First-principles data

DFT-r2SCAN run on Pa3Pt [Pnma, no. 62] finished: magnetic moment = 0.0 μB/atom
DFT-r2SCAN run on Ba2Gd2Co6Si6I [I4/mmm, no. 139] finished: magnetic moment = 0.0 μB/atom
r²SCAN+U run on Ag11V12O36 [C2] (remark: the magnetic order is undecided) finished: magnetic moment = 0.0 μB/atom
r²SCAN+rVV10 run on Sc2Hf5O13 [P-1, no. 2] finished: magnetic moment = 0.0 μB/atom
DFT-r2SCAN run on Sr3VO4(AsO4) [R3, no. 146] finished: magnetic moment = 0.0 μB/atom
DFT-r2SCAN run on TiO [P-62m] finished: magnetic moment = 0.0 μB/atom
DFT-r2SCAN run on Fe3CoSi4 [R3] finished: magnetic moment = 0.4 μB/atom
r²SCAN+rVV10 run on CaBe4SnO7 [P6_3mc, no. 186] finished: magnetic moment = 0.0 μB/atom